DFT results

| compound | symmetry | functional | volume [Å³/atom] |
|---|---|---|---|
| ZnV2B3 | #63 | DFT (PBEsol) | 9.1 |
| GaCO3F | #2 | r2SCAN+rVV10 | 10.5 |
| NiCuF7 | #2 | r2SCAN meta-GGA | 12.9 |
| TaVGe2 | Cmcm | r2SCAN meta-GGA | 15.7 |
| OsReVGe | #216 | r2SCAN meta-GGA | 13.8 |
| InLa3O6 | #148 | r2SCAN meta-GGA | 16.9 |
| ScTeI7 | #194 | r2SCAN+rVV10 | 43.9 |
| ScIn3S6 | I-4m2 | r2SCAN+rVV10 | 23.4 |
| Cu2PdSb2 | #11 | r2SCAN+rVV10 | 17.7 |
| Rb2BaTe2O8 | P-1 | r2SCAN meta-GGA | 19.3 |
| ZnBe12Ba | #226 | r2SCAN meta-GGA | 11.2 |
| NiCoSnO5 | P-1 | r2SCAN+U+rVV10 | 9.9 |
| GaReI6 | R3m | r2SCAN+rVV10 | 43.4 |
| Sn2Au7Cs9 | #111 | r2SCAN meta-GGA | 44.4 |
| K4BN2Cl | #12 | r2SCAN meta-GGA | 20.9 |
| chalcopyrite BeSiAs2 | I-42d | r2SCAN meta-GGA | 19.0 |
| IrCaSb | #62 | r2SCAN meta-GGA | 21.5 |
| RuCrSbO7 | #4 | r2SCAN+U+rVV10 | 10.8 |
| Fe9C | P63mc | r2SCAN meta-GGA | 11.4 |
| Mn4WB2 | #65 | r2SCAN meta-GGA | 10.7 |
| Sn4FeTa | #125 | r2SCAN meta-GGA | 21.1 |
| ZnY2SrO5 | #62 | r2SCAN meta-GGA | 13.4 |
| TaB6 | #164 | r2SCAN meta-GGA | 8.2 |
| AuAl5Si4 | Cmcm | r2SCAN meta-GGA | 18.6 |
| P12O25 | #11 | r2SCAN+rVV10 | 11.9 |
| Sn2In2BaSb2 | #166 | r2SCAN meta-GGA | 35.8 |
| MoScO4F | #129 | HSE06 hybrid DFT | 14.8 |
| Sn4Pd3Co2Ti4 | #137 | r2SCAN meta-GGA | 17.9 |
| VAgP2O7 | #14 | r2SCAN+U | 12.0 |
| Co4Sc2H | #160 | r2SCAN meta-GGA | 12.2 |
| TaMg2O4 | #44 | r2SCAN meta-GGA | 11.3 |
| V6Ta2La3SrNa4O24 | #1 | r2SCAN meta-GGA | 11.5 |